We ran PBEsol on r2SCAN geometries on Cl on O's site (2.3 Å into the amorphous HfO2 from the electrode's outer plane; nearest its centre are Cl at 0.0 Å, Ti at 2.4 Å and Hf at 2.8 Å) in a stack of amorphous HfO2 between TiN(001) electrodes with 5.2 more O per nm² (remark: atoms' shifts narrowly missed their lab check; one small model of the interface; the stack has a lower, rebuilt form) and found that its defect-induced initial-state ΔEB(Ti 2p) for one atom at a distance of 2.4 Å from the defect center is 0.13 eV, its defect-induced initial-state ΔEB(Hf 4f) for one atom at a distance of 2.8 Å from the defect center is 0.00 eV, its defect-induced initial-state ΔEB(O 1s) for one atom at a distance of 2.8 Å from the defect center is 0.01 eV, its defect-induced initial-state ΔEB(O 1s) for one atom at a distance of 2.9 Å from the defect center is 0.10 eV, its defect-induced initial-state ΔEB(Hf 4f) for one atom at a distance of 3.0 Å from the defect center is 0.17 eV and its defect-induced O 1s core-level binding energy shift (initial-state approximation, single atom at 3.0 Å from the defect centre, lower-valued of 2 groups there) is 0.03 eV.